Calculated properties

According to PBEsol, Ta substituting for Zr in Zr2TiN3 [P-3m1] (1 in 8) has a DOS within ~0.4 eV of E_F of 0.349 states/eV per atom.